Compound & Case & Method & Remark & Ru Bader charge (ground state) [e] & Bader charge on core-ionised Ru, counting the hole's positive charge [e] \\
\hline
Ru(0001) with a quarter monolayer of atomic oxygen adsorbed at hcp hollows in a (2×2) arrangement & surface Ru atom (bonded to 9 Ru, and to Br and Ti of the adsorbate; 1.2 Å below the adsorbate-free surface's top heavy atom) beside intact adsorbed TiBr4, coverage = 0.99/nm2 & r2SCAN on r2SCAN+rVV10 geometries & partly dissociated, with a bond stretched by over 18%; at best metastable, as a reacted form is lower; a bond of the surface opens & -0.01 & -0.29 \\